Crystal & Space group & System & Method & Result & measured \\
\hline
ZnGaAlO4 & Imma & +4.5% biaxial strain in the (100) plane & DFT (PBEsol) & energy difference ΔE with respect to the unstrained lattice 45.14 meV/atom; average in-plane normal stress (+ tensile, − compressive) 15.61 GPa & - \\
Sn4C3Ge & P63mc & - & rev-vdW-DF2 & heat of formation 0.8 eV atom⁻¹ & - \\
Fe1 S6 Ta3 & P6_322, #182 & -1.5% [0001] uniaxial strain & AM05 & computed Eg 0.0 eV & unstrained Fe1 S6 Ta3 (P6322): band gap = 0 eV (metallic, no gap) \\
C2 Si1 Ti1 & P6_3mc, #186 & - & mBJ & computed min. direct gap 1.730 eV & - \\